According to r2SCAN+rVV10, Pbcn CaNb2O6(110) on P21/c La2Si2O7(011) has a work of separation of 1.23 J m-2, a minimum distance across the interface d$_{min}$ of 1.95 Å and an interface dipole barrier of 2.05 eV. According to r2SCAN+rVV10, AlB2-type ThNi$_2$(10$\bar{1}$1) deposited on SiC(110) [F$\bar{4}$3m] (remark: this method failed a lab check: work of separation) has a work of separation of 3.24 J m-2. According to r2SCAN+rVV10, Fm-3m MgSe(100) on Fm-3m BaSe(100) has a work of separation of 0.43 J m-2, a minimum distance across the interface d$_{min}$ of 2.65 Å and an interface dipole barrier of 0.91 eV. According to r2SCAN+rVV10, orthorhombic Zn$_2$SnO$_4$(010) [spinel (110)] deposited on cuprite Cu$_2$O(110) has a work of separation of 1.43 J m-2, a minimum distance across the interface d$_{min}$ of 1.88 Å and an interface dipole barrier of 0.13 eV.